Calculated properties

* Ge2BiSbTe5 [R3m]: DFT (LDA) ΔH_f -0.10 eV per atom